| crystal | symmetry | case | functional | remark | result |
|---|---|---|---|---|---|
| Al(C$_{2}$H$_{5}$)$_{3}$Cl + RuCl(CO)$_{3}$ → Al(C$_{2}$H$_{5}$)$_{2}$Cl + Ru(C$_{2}$H$_{5}$)Cl(CO)$_{3}$ reaction with all species adsorbed on Al/Ru-terminated RuAl(110) | - | - | RPBE//rev-vdW-DF2 | a bond is so stretched that an adsorbate may be little more than its pieces; a lower path, on which other bonds change too, may exist; the barrier may be far too high, as the path may not begin at the reactant's lowest pose; only an estimate, as no saddle converged | activation barrier from reactants adsorbed at infinite separation 2.27 eV |
| amorphous InGaZnO$_{4}$ cooled from the melt at 270 K/ps | - | In atom (with a share of the trapped electrons; neighbours O at 2.09, 2.16, 2.23 and 2.49 Å; nearest metal In at 2.75 Å; 3.03 Å from the defect) at interstitial H (charge -1; as a hydroxyl; nearest metals Zn at 2.3 Å, Zn at 2.4 Å, In at 3.0 Å, Ga at 3.0 Å and In at 3.0 Å) | HSE06 on r²SCAN geometries | such values missed their lab check, which had only other elements; a learned potential made the glass; metals trap two of the electrons, and in HSE06 such forms are almost never as stable as charge +1 | QCC C_Q for In-115 -295 MHz; electric-field-gradient (EFG) asymmetry η 0.24 |
| CaO (quicklime) | #225 | under uniaxial tension along [100], all other stress components relaxed | r2SCAN | past the first instability in r2SCAN | shortest Ca–O bond length at peak stress among bonds present in the unstrained crystal 2.34 Å; largest separation of initially neighbouring calcium and oxygen atoms at the highest stress reached 2.82 Å |
| α-cristobalite SiO$_{2}$(101) with a single-silanol density of 4.9 nm⁻² | - | band of the umbrella of CH3 bonded to N (mixed with the antisymmetric deformation of CH3 bonded to N; 7 modes per cell) at the reacting site after the step Mg-O-H* + Hf(NMe2)4 → Mg-O-Hf(NMe2)3* + HNMe2 (earlier: MgCp2 binds at O-H and loses Cp as CpH, then H2O replaces the grafted group's Cp with OH, releasing CpH), 1.6 nm² supercell | rev-vdW-DF2 | such values missed their lab check in r2SCAN+rVV10; the product may have lower forms | intensity-weighted harmonic frequency ΣI_iω_i/ΣI_i 1412 cm^-1 |
| bare iridium (111) substrate | - | band of the antisymmetric C-H stretch of CH2 bonded to C and Ir (one mode per cell) at the reacting site before the step ZnEt* → Zn* + Et* (earlier: ZnEt2 dissociates at its bond to Et), 1.0 nm² supercell | rev-vdW-DF2 | not checked against measurements | infrared intensity per cell for polarization perpendicular to the surface 0.0 km/mol |
| diamond cubic silicon | #227 | Sn$_\text{Si}$-Zn$_\text{Si}$ complex, total spin moment of 0 μB in the 0 charge state and 1 μB in the -1 charge state | r2SCAN | other motions may carry the capture; such barriers missed their lab check, and real ones can be far lower | hole capture barrier from Marcus theory (initial charge state -1) 0.15 eV |
| the reaction RuCl2(CO)3* → RuCl(CO)3* + Cl* on Ru(0001) precovered with 3.9 C2H5 per nm² | - | 1.02 nm² cell | rev-vdW-DF2 | this method missed its lab check on clean surfaces' barriers; the saddle has no imaginary mode on a rigid slab; the layer rearranges into a higher form than its reference, and a lower one may exist | forward barrier E$_{a}$,fwd, referenced to the adsorbed reactant 0.33 eV; transition-state energy referenced to the vapor-phase reactant -3.94 eV; ΔΔE_TS (covered − clean, each vs. gas phase) 0.86 eV |
| 3C-silicon carbide | #216 | Ag$_\text{Si}$ defect, 3C polytype, charge +1, spin 1, about C3v symmetry, nucleus: Ag with 4 C at 2.13 to 2.14 Å, part of the defect, 2.13 Å from the atom with the most spin | r²SCAN on HSE06 geometries | transition-metal guests' couplings missed their lab check; the orbital term is left out, and may be large | b(¹⁰⁷Ag) (A∥ = a + 2b) 11.2 MHz |
| pseudomorphic Si0.75Ge0.25 on Si(001) | - | Si atom (bonded to 3 Si at 2.34 to 2.43 Å; 2.1 Å from the defect's centre; 7.6 Å into the Si0.75Ge0.25 from the other interface) at a Si vacancy (charge -2; 7.6 Å into the Si0.75Ge0.25 from the interface) in a stack | HSE06 | one small model of the interface | ground-state intrinsic atomic orbital (IAO) charge on the silicon atom -0.10 e |
| 2H-aluminum nitride | - | Hf$_\text{Al}$-Li$_\text{Al}$ complex, charge 0, spin 1/2, about C1 symmetry, nucleus: N with 3 Al at 1.89 to 1.91 Å and 1 Li at 2.26 Å, with the most spin | HSE06 | - | ¹⁴N isotropic hyperfine coupling constant 21.4 MHz; ¹⁴N anisotropic hyperfine constant b (A∥ = a + 2b) 36.1 MHz; ¹⁴N NQCC 5.69 MHz; EFG asymmetry (V$_{xx}$ − V$_{yy}$)/V$_{zz}$ 0.01; atomic spin population (Voronoi partitioning) 0.777 electrons; s contribution to the site's PAW-sphere spin magnetisation 0.018 electrons |
| Si vacancy with added 3 H near the interface of SiO2 on the polar faces of 4H-SiC | - | depth 0.7 Å in the 4H-SiC, SiO$_{2}$ on Si-face (0001), interface 1 | HISS | one site in one model; not checked against measurements | binding energy (positive if bound) relative to 3 free H atoms (Fermi level at the CBM of 4H-SiC) 10.94 eV |
| ZrC (zirconium monocarbide) | #225 | vacancy-assisted Y migration, substitutional on the Zr site, paired with V_Zr | r2SCAN | - | Q$_{Bader}$(Y), lowest-energy state 1.73 e; μ(Y) in the lowest-energy state 0.11 Bohr magnetons; relaxation volume Ω$_{rel}$ of the lowest-energy state 7.0 Å³; shortest Y-C distance in the lowest-energy state 2.39 Å |
| amorphous InGaO_x (In/Ga = 2/1) | - | O atom (bonded to 1 In and 2 Ga; 3.12 Å from the defect) at an O vacancy (charge 0; the missing O was bonded to 4 In; nearest metals In at 1.8 Å, In at 2.1 Å, In at 2.3 Å, In at 2.7 Å and Ga at 3.7 Å) | r2SCAN | not checked against measurements; a learned potential made the glass; with the core hole its sign may differ | O 1s binding energy shift in the initial-state approximation, relative to the O mean in the pristine film 0.43 eV; defect-induced initial-state shift in the O 1s binding energy of the same atom -0.09 eV |
| HfF$_{4}$ in amorphous form | - | ligand transfer F* + Zn(CH3)2 → CH3* + ZnF(CH3), which hands CH3 to a top Hf atom (originally bonded to 6 F), surface unit cell of 1.39 nm² | transition-state theory on ωB97M-V//r²SCAN+rVV10 | r2SCAN+rVV10 missed its lab check on barriers; one site of one small amorphous model; the products lie above the transition state | base-10 logarithm of the forward rate per unoccupied site in s⁻¹, from the gas at 1 Torr, 250 °C 4.0; base-10 logarithm of the forward rate per unoccupied site in s⁻¹, from the gas at 1 Torr, 350 °C 3.5; log10 k$_{forward}$ (s⁻¹) from the initial state, 150 °C 11.7; log10 k$_{forward}$ (s⁻¹) from the initial state, 250 °C 11.8; log10 k$_{forward}$ (s⁻¹) from the initial state, 350 °C 11.9 |
| gas-phase ligand exchange PtH(MeCp)(CH3)2 + AlH3 → PtH2(MeCp)(CH3) + AlH2(CH3) | - | - | ωB97X-D3(BJ) | - | 298 K reaction entropy at 1 bar 21.1 J/(mol K); ΔZPVE from reactants to products 1.9 kJ/mol |
| wurtzite GaN | P63mc | B on Ga's site next to interstitial Be, charge +1, spin 1/2, about Cs symmetry | HSE06 | this charge is never the stable one | N↑ − N↓ summed over all B atoms 0.50 electrons; N↑ − N↓ summed over all Be atoms 0.02 electrons; N↑ − N↓ summed over all Ga atoms 0.18 electrons; N↑ − N↓ summed over all N atoms 0.30 electrons |
| La-doped HfO2/SiO2 on Si(001) | - | Si atom (bonded to 1 O at 1.64 Å, 1 Cl at 2.04 Å and 2 Si at 2.36 to 2.37 Å; bonded to the added Cl; 0.5 Å into the Si from the Si/SiO2 interface at the channel's lower face) at a Si dangling bond (backed by two Si and one O) with added Cl (charge 0; 0.4 Å into the amorphous SiO2 from the Si/SiO2 interface at the channel's lower face) in a stack | HSE06 ΔSCF | atoms' shifts narrowly missed their lab check; one small model of the interface; the frozen core made Si's shifts 12% too large in test molecules | Si 2p core-level shift relative to the mean binding energy inside defect-free Si 1.78 eV |
| Ta (tantalum metal) | #229 | vacancy-assisted Li migration, substitutional on the Ta site, paired with V_Ta | r2SCAN | this method missed its lab check on differences between solutes | activation energy of diffusion with equilibrium vacancies 3.79 eV; activation energy of diffusion at a fixed vacancy concentration 0.63 eV |
| the reaction Mo(HBr)NBr2* → MoNBr2* + HBr* on Mo/N-terminated β-Mo2N(001) | - | - | rev-vdW-DF2 | this method missed its lab check; a bond is so stretched that an adsorbate may be little more than its pieces; the saddle has no imaginary mode on a rigid slab | forward barrier E$_{a}$,fwd, referenced to the adsorbed reactant 0.01 eV |
| SiH(SiH$_{3}$)$_{2}$-SiH$_{3}$ + HO$_{2}$⁻ reaction in water (Si–Si bond oxidation, silicon cluster model) | - | with 2 extra water molecules treated explicitly, 1 mol L⁻¹ etchant, oxidation via a multistep mechanism | ωB97M-V/C-PCM//B3LYP-D4 | this method missed its lab check; the change with temperature is unreliable | log10(k$_{Eyring}$/s⁻¹) per bond at 80 °C with 1 mol/L etchant 4.9 |
| polar orthorhombic hafnia | #29 | N$_\text{O}$-Sc$_\text{Hf}$ complex, charge +1, spin 1/2, on the O site with 3 Hf at a mean 2.10 Å, about C1 symmetry, nucleus: O with 1 N at 1.39 Å, 2 Hf at 2.20 to 2.41 Å and 1 Sc at 2.27 Å, 1.39 Å from the atom with the most spin | r²SCAN on HSE06 geometries | the electron may be partly the host's own; in a test radical the isotropic part was over 25% off the all-electron value | ¹⁷O isotropic hyperfine coupling constant -22.6 MHz; ¹⁷O anisotropic hfi parameter (A∥ − a)/2 -21.7 MHz |
| gaseous HfF3(NMe2) | - | name: (dimethylamido)trifluorohafnium | binary-encounter-Bethe (BEB) theory on G0W0 levels//ωB97X-D3(BJ) | not checked against measurements | maximum of the total ionization cross section σ$_{ion}$(E) for electron collisions 15.2 Å²; position of the maximum in the electron ionisation cross-section 91 eV |
| gas-phase protolysis Ru(CH2CHCH2)2(cod) + HCOOH → Ru(CH2CHCH2)(HCOO)(cod) + CH3CHCH2 | - | cod: 1,5-cyclooctadiene | ωB97X-D3(BJ) | - | 298 K reaction entropy at 1 bar 29.1 J/(mol K); ΔZPVE from reactants to products -5.1 kJ/mol |
| Ba-doped polar orthorhombic Hf$_{0.5}$Zr$_{0.5}$O$_{2}$ (Pca2₁) with Ba on 3.12% of cation sites and charge-compensating vacancies on 1.56% of O sites | - | (111) film, -3% biaxial strain, Zr$_{16}$Hf$_{15}$BaO$_{63}$ SQS cell, homogeneous polarization switching via Pbcm with O crossing the cation planes | r2SCAN | not checked against measurements | polarization switching barrier 122.6 meV per formula unit; end-point energy difference of the switching path (final minus initial) at fixed dopant arrangement -7.8 meV per formula unit; P$_{s}$ = ΔP/2 along the c axis 62.6 μC cm⁻² |
| rutile titania | #136 | Os$_\text{Ti}$ defect, charge +2, spin 1, about C2h symmetry, nucleus: Ti with 6 O at 1.92 to 2.01 Å, 3.6 Å from the atom with the most spin, mean of 2 alike | r²SCAN on HSE06 geometries | not checked against measurements | ⁴⁷Ti quadrupolar coupling constant -19.4 MHz |
| sapphire (aluminum oxide) | - | Tc$_\text{Al}$ defect, charge +2, spin 1, about C1 symmetry, nucleus: O with 1 Tc at 1.87 Å and 3 Al at 1.91 to 2.11 Å, 1.87 Å from the atom with the most spin | r²SCAN on HSE06 geometries | the sign means little, as η is near 1 | ¹⁷O quadrupolar coupling constant C$_{Q}$ 3.02 MHz |
| ordered Hf$_{0.5}$Zr$_{0.5}$O$_{2}$ | #7 | La$_\text{Hf}$-W$_\text{Hf}$ complex, spin-3/2 center of approximate C1 symmetry in the -2 charge state, polar o-phase, Hf and Zr ordered on alternate (001) planes | r²SCAN on HSE06 geometries | - | N↑ − N↓ summed over all Hf atoms 0.04 electrons; N↑ − N↓ summed over all La atoms 0.01 electrons; N↑ − N↓ summed over all O atoms 0.64 electrons; N↑ − N↓ summed over all W atoms 2.12 electrons; N↑ − N↓ summed over all Zr atoms 0.19 electrons |
| monoclinic ZrO2 | P21/c | Tc on Zr's site, charge +1, spin 1, about C1 symmetry, nucleus: O with 1 Tc at 2.09 Å and 3 Zr at 2.19 to 2.34 Å, 2.09 Å from the atom with the most spin | HSE06 | - | ¹⁷O isotropic hyperfine coupling constant -2.34 MHz; ¹⁷O anisotropic hfi parameter (A∥ − a)/2 3.27 MHz; ¹⁷O quadrupolar coupling constant C$_{Q}$ -3.90 MHz; EFG asymmetry (V$_{xx}$ − V$_{yy}$)/V$_{zz}$ 0.33; atomic spin population (Voronoi partitioning) 0.050 electrons; s contribution to the site's PAW-sphere spin magnetisation 0.001 electrons |
| P_Si at the (111) twin boundary of MnP-type NiSi | - | most compressed Si substitutional site, solute coverage 1/1.14 nm⁻² | r2SCAN | not checked against measurements | impurity segregation energy with respect to a substitutional lattice site in bulk NiSi (negative if bound) -0.09 eV |
| N at the Σ19 (331)[1-10] symmetric tilt grain boundary in fcc Cu | - | interstitial, 0.9 solute atoms per nm² | r²SCAN + Landauer transport | this method missed its lab check on pure metals' clean boundaries; may not be converged | impurity-induced excess boundary resistance (resistance × area) 0.106 fΩ m²; areal resistance 0.361 fΩ m²; mean electron reflectance 29.4 %; Landauer conductance per unit area 0.8160 ×10¹⁵ S/m² |
| gaseous Hf(OMe)4(thf) | - | name: tetramethoxo(tetrahydrofuran)hafnium | ωB97X-D3(BJ) | - | charge on the Hf atom from Hirshfeld population analysis (HPA) 0.78 e; algebraically smallest sum of Hirshfeld atomic charges over one CH₃O ligand -0.26 e; highest Hirshfeld charge on a methoxy ligand -0.23 e; Hirshfeld charge of the coordinated thf 0.21 e |
| amorphous InGaO_x (In/Ga = 3/1) | - | 13 non-hydroxyl O atoms (those within 4 Å of the defect) at interstitial H (charge +1; as a hydroxyl; nearest metals In at 2.7 Å, In at 2.7 Å, In at 2.8 Å, In at 2.9 Å and In at 3.0 Å) | r2SCAN | not checked against measurements; a learned potential made the glass; includes a lasting rearrangement of the glass; without the cell's charged background, about 0.2 eV higher per unit of positive charge | mean initial-state O 1s core-level shift (CLS) in binding energy vs. the same atoms without the defect -0.01 eV |